SiC in P63mc, no. 186, Pb_Si at a triple Shockley stacking fault (3SSF) of type (5,3) on (0001), 4H polytype, Zhdanov numbers counted towards the Si face, charge 0 by HSE06 on r2SCAN geometries (VASP) (remark: not checked against measurements) => segregation energy (on the site nearest the fault plane, negative if bound, from the bulk's hexagonal site) 0.048 eV, segregation energy (on the lowest site near the fault, negative if bound, from the bulk's hexagonal site) -0.005 eV
Ru in P63/mmc, Ge on Ru's site at the coherent twin boundary on (10-11) by PBEsol on r2SCAN geometries (remark: not checked against measurements) => segregation energy (on the tighter site in the fault plane, negative if bound) -0.658 eV
Ge in Fd-3m, no. 227, B_Ge at the (111) intrinsic stacking fault, charge 0, with its carrier, as in a heavily doped crystal by HSE06 on r2SCAN geometries (VASP) (remark: not checked against measurements; the cell has little or no gap) => segregation energy (on the site nearest the fault plane, negative if bound) 0.030 eV, segregation energy (on the lowest site near the fault, negative if bound) -0.016 eV
InN in P63mc, no. 186, Be_In at the (10-10) IDB* inversion domain boundary, charge -1 by PBEsol on r2SCAN geometries (remark: not checked against measurements) => segregation energy (on the site nearest the fault plane, negative if bound) -0.106 eV